According to PBEsol, Si substituting for Sb in V6GeSb (Pm-3) (1 in 4) has a substitution energy E_sub of -1.10 eV. According to HSE12, the (110) surface plane of barium tin oxide (Ba2Sn3O8) (No. 12) (film thickness 11.4 Å) (remark: doubtful: it includes the strain energy of another functional's geometry) has a surface energy per unit area of 0.83 J/m². According to PET-OMat-S (machine-learned potential), the Y-U-Bi compound Y3UBi4 (No. 221) has a G_H of 25.73 GPa, a polycrystalline Young's modulus (Hill) of 66.45 GPa, a highest Γ-point phonon frequency of the simulation cell of 137.4 cm^-1, a mixing energy relative to UBi and YBi in the Fm-3m structure of 10.10 meV per atom, a polycrystalline Poisson's ratio ν (Hill average) of 0.291 and a v_L (polycrystal) of 3.175 km s⁻¹. According to vdW-DF, a substitutional Ga impurity at the Cd site (Ga_Cd) in cinnabar-type CdTe (1 of 12 replaced) has a theoretical E_gap (HOMO-LUMO) of 0.000 eV. At the r²SCAN+rVV10 level, the (001) surface plane of nickel vanadium oxide (NiV2O6) (No. 15) (film thickness 10.6 Å) shows a valence band maximum below the vacuum level of 7.99 eV. According to MACE-MPA-0 (machine-learned potential), ZnAlNO (Pca21) has a G_H of 74.14 GPa, a polycrystalline Young's modulus (Hill) of 191.9 GPa, a polycrystalline Poisson's ratio ν (Hill average) of 0.294, a v_L (polycrystal) of 7.536 km s⁻¹, a shear sound speed (polycrystalline) of 4.071 km s⁻¹ and a Debye temperature (elastic) of 601.9 K. According to HSE06, the (11-20) surface of RbLiPdF6 (P312) (5.2 Å film) has a conduction band minimum below the vacuum level of 6.49 eV. At the rMGGAC level, a sheet of HfTaSe2Te2 (P2/m) (1 layer) (remark: doubtful) shows a work function Φ of 4.71 eV. At the r²SCAN+D4 level, a sheet of LaH2Cl (R-3m) (1 layer) shows an electron band mass of 1.69 mₑ. According to HSE06, titanium niobium tantalum carbide (TiNb2TaC4) (No. 123) has a DOS within ~0.4 eV of E_F of 0.262 states/eV per atom. According to r²SCAN+rVV10, Cl substituting for S (next to 3 In and 1 Mg) in MgMnIn4S8 (R3m) (1 in 16) (remark: not the ground state; doubtful: the moment doesn't fit the electron count, so bands are partly filled on this k-mesh) has a total magnetic moment per cell of 9.776 μB and a maximum spin magnetic moment on a single atom of 4.482 μB. According to PBEsol, the (10-10) surface plane of scandium oxide (Sc3O) (No. 167) (film thickness 4.8 Å) has a DOS within ~0.2 eV of E_F of 1.379 states/eV per atom.